Simulation summary

ordered Mg0.25Cd0.25Zn0.5S (#156), biaxially strained by +0.5% in the (0001) plane
functional: MACE-MPA-0 (machine-learned potential)
ΔE vs. the undeformed cell: 0.373 meV atom⁻¹
average of the two in-plane principal stresses (tension taken as positive): 0.530 GPa

FeNaN (#186), biaxially strained by +1% in the (10-10) plane
functional: PBEsol
ΔE vs. the undeformed cell: 1.331 meV atom⁻¹
average of the two in-plane principal stresses (tension taken as positive): 1.679 GPa

Co3FeS8 (#148), +2% biaxial strain parallel to (0001), zero out-of-plane strain
functional: PBE
remark: doubtful
ΔE vs. the undeformed cell: 9.546 meV atom⁻¹

TiSrO3 (#38), [100] axis strained uniaxially by +1.6%
functional: PET-MAD-S 1.6 (machine-learned potential)
ΔE vs. the undeformed cell: 2.451 meV atom⁻¹
σ_uniaxial (tensile > 0): 4.079 GPa

GaBN2 (#156), biaxially strained by +0.8% in the (0001) plane
functional: PBEsol
ΔE vs. the undeformed cell: 1.681 meV atom⁻¹
average of the two in-plane principal stresses (tension taken as positive): 4.132 GPa

ordered Ge0.5Si0.5O2 (#20), biaxially strained by +1% in the (001) plane
functional: PBEsol+D3(BJ)
ΔE vs. the undeformed cell: 0.072 meV atom⁻¹
average of the two in-plane principal stresses (tension taken as positive): 0.531 GPa

ZrTi3V2N6 (Pmm2), +1.6% biaxial strain in the (001) plane
functional: PET-MAD-S 1.6 (machine-learned potential)
ΔE vs. the undeformed cell: 7.264 meV atom⁻¹
average of the two in-plane principal stresses (tension taken as positive): 7.355 GPa

MgCdZn2O4 (Amm2), +1.2% biaxial strain in the (001) plane
functional: MACE-MPA-0+D3(BJ) (machine-learned potential)
ΔE vs. the undeformed cell: 1.883 meV atom⁻¹
average of the two in-plane principal stresses (tension taken as positive): 1.826 GPa

Cu3Zn2Ca (#65), +3% uniaxial deformation along [100], cell otherwise fixed
functional: r²SCAN
remark: doubtful
ΔE vs. the undeformed cell: 4.547 meV atom⁻¹

In3PAsSb (#8), biaxially strained by +0.75% in the (001) plane
functional: PET-MAD-S 1.6 (machine-learned potential)
ΔE vs. the undeformed cell: 0.872 meV atom⁻¹
average of the two in-plane principal stresses (tension taken as positive): 0.612 GPa

NiAl7 (I4/mmm), +3.6% biaxial strain in the (001) plane
functional: MEAM (force field)
ΔE vs. the undeformed cell: 14.80 meV atom⁻¹
average of the two in-plane principal stresses (tension taken as positive): 4.203 GPa

B20 MnSi, +1% biaxial strain parallel to (001), zero out-of-plane strain
functional: MACE-MPA-0 (machine-learned potential)
ΔE vs. the undeformed cell: 3.060 meV atom⁻¹
average of the two in-plane principal stresses (tension taken as positive): 4.070 GPa